Calculated properties

LDA run on ScP₂ (No. 191) finished: cell volume per atom = 15.7 Å³ per atom
GGA-PBE run on CaCO₃ (calcium carbonate) (No. 62), -2% uniaxial deformation along [001] (remark: doubtful) finished: hole eff. mass (directional harmonic avg.) = 2.886 mₑ